## scandium iridium rhodium boride Sc₂Ir₃Rh₃B₄ (space group P2/m, No. 10), Pt_Ir center (site 1 of 2), on 1 of 6 sublattice sites
DFT (PBEsol) results
density of states N(E) averaged over approximately EF ± 0.4 eV: 0.405 states/eV per atom

## titanium tantalum nitride Ti₄TaN₄ (space group I4/m, No. 87), V_N× center, 36-atom host supercell
r2SCAN meta-GGA results
density of states N(E) averaged over approximately EF ± 0.4 eV: 0.443 states/eV per atom

## titanium tungsten silicide Ti₂WSi₂ (space group P4/mbm, No. 127)
r2SCAN+SOC results
density of states N(E) averaged over approximately EF ± 0.2 eV: 0.346 states/eV per atom

## Rh5Zn4Si (space group P4/mmm), (101) surface, 11.6 Å film
HISS results
work function φ: 3.9 eV

## ordered Mg₂IrGe₀.₅Si₀.₅ (space group P6̄m2, No. 187)
DFT (PBEsol) results
atomic volume: 17 Å³/atom

## ordered AlAs₀.₂Sb₀.₈(100) surface (space group Imm2, No. 44), film thickness 6.4 Å
HSE06 hybrid DFT results
⟨dNN⟩: 2.576 Å
separation of the film's two opposite outermost atomic planes: 4.899 Å
minimum distance between any two atoms: 2.429 Å

## palladium platinum germanide PdPtGe (space group P3m1, No. 156), (112̄0) surface plane, film thickness 4.1 Å
HSE06 hybrid DFT results
remark: doubtful
density of states N(E) averaged over approximately EF ± 0.2 eV: 0.422 states/eV per atom

## niobium ruthenium germanide NbRu₃Ge₂ (space group P4/mmm, No. 123)
MACE-MPA-0 (machine-learned potential) results
remark: without LO-TO splitting
highest phonon wavenumber at q = 0 (without LO–TO splitting): 226 1/cm

## scandium hafnium boride Sc₂HfB₆ (space group P6/mmm, No. 191), (101̄0) surface plane, film thickness 4.7 Å
DFT (PBEsol) results
work function φ: 4.1 eV

## Rb₂KAu₃Bi₂ intermetallic (space group R3̄m, No. 166), Sn_Bi center, on 1 of 8 sublattice sites
r2SCAN+rVV10 results
computed max. energy gap near EF: 0.317 eV
computed energy separation between the highest filled and lowest empty states: 0.000 eV

## Ba₄PdZn₃ intermetallic (space group Pmm2, No. 25), Hg_Zn center (site 3 of 3), on 1 of 12 sublattice sites
r2SCAN meta-GGA results
a: 4.743 Å
length of lattice vector b: 4.742 Å
lattice constant c: 12.41 Å
⟨dNN⟩ (dopant site, 2-fold coordination): 2.896 Å
per-atom volume change ΔV/V0: 0.658 %

## AlB2-type ScB₂ (space group P6/mmm, No. 191), N_B center, on 1 of 16 sublattice sites
vdW-DF3-opt2 results
density of states N(E) averaged over approximately EF ± 0.4 eV: 0.282 states/eV per atom

## TiCo₂Al₂ intermetallic (space group I4mm, No. 107)
HSE06 hybrid DFT results
computed energy band gap: 0.0 eV

## AgCu2Al (space group P4mm), neutral Ag-on-Cu antisite (8-fold site), 32-atom cell, from the pure elements
BEEF-vdW results
remark: doubtful: it includes the strain energy of another functional's geometry
E_form: 0.8 eV

## AlSiP₃(100) surface (space group Pnma, No. 62), film thickness 5.9 Å
SCAN results
remark: doubtful: the cells may differ in a second way, such as a distortion that only some of them made, so their differences needn't come from the stated change
computed energy band gap: 1.4 eV

## Co3PdNi (space group R3m), (11-20) surface, 5.1 Å film
HSE06 hybrid DFT results
remark: doubtful: the run may have ended in a false, metastable or unconverged electronic or spin state
net magnetic moment μ: 1.5 μB/atom

## ordered Hg₀.₇₅Zn₀.₂₅Te(100) surface (space group I4̄2m, No. 121), film thickness 6.4 Å
DFT (PBEsol) results
remark: doubtful: the cells may differ in a second way, such as a distortion that only some of them made, so their differences needn't come from the stated change
ionization energy: 5.3 eV

## HfPd₂In intermetallic (space group P4/mmm, No. 123), ε_biaxial = +1.6%, strain plane (001) in the ordered-cell basis
HSE06 hybrid DFT results
density of states N(E) averaged over approximately EF ± 0.4 eV: 0.380 states/eV per atom

## MnP-type IrSi (space group Pnma), (110) surface, 9.8 Å film
r2SCAN+D3(BJ) results
remark: doubtful: it includes the strain energy of another functional's geometry
surface energy σ: 2.7 J/m^2

## zinc tin arsenide Zn₂SnAs₃ (space group Cc, No. 9), (010) surface plane, film thickness 12.2 Å
DFT-LDA results
remark: doubtful: it includes the strain energy of another functional's geometry
surface energy σ: 0.8 J/m^2

## TaRhCu2 (space group I-4m2), neutral Rh-on-Ta antisite, 36-atom cell, from the pure elements
DFT (PBEsol) results
E_form: 0.5 eV

## CrIr8 (space group I4/mmm), Cu substituting for Ir (next to 1 Cr and 11 Ir), 1 in 24
DFT (PBEsol) results
substitution energy: 0.7 eV

## Ag₂Al intermetallic (space group P2₁/m, No. 11), (010) surface plane, film thickness 7.5 Å
HISS results
work function φ: 4.2 eV

## Pt₄ZnAl₃ intermetallic (space group I4/mmm, No. 139), (100) surface plane, film thickness 8.0 Å
DFT (PBEsol) results
computed energy band gap: 0.0 eV